DFT results

Cd$_3$S$_3$Se$_2$Zn$_2$(11$\bar{2}$0) surface [#160], 6.1 Å film / DFT-PBEsol / avg. NN distance r$_{NN}$ 2.379 angstrom / film thickness (nucleus to nucleus) 4.427 angstrom / closest atom–atom distance 2.245 angstrom
AlAsGa$_2$P$_2$(11$\bar{2}$0) surface [#156], 7.8 Å film / DFT-PBEsol / avg. NN distance r$_{NN}$ 2.353 angstrom / film thickness (nucleus to nucleus) 6.606 angstrom / closest atom–atom distance 2.320 angstrom
triclinic P$_4$Ru(0 0 1) surface, 11.7 Å film / DFT-PBE / avg. NN distance r$_{NN}$ 2.228 angstrom / film thickness (nucleus to nucleus) 10.79 angstrom / closest atom–atom distance 2.194 angstrom
rock-salt NbC [Fm-3m], (001) surface, 8.9 Å film / DFT-PBEsol / avg. NN distance r$_{NN}$ 2.128 angstrom / film thickness (nucleus to nucleus) 6.736 angstrom / closest atom–atom distance 2.035 angstrom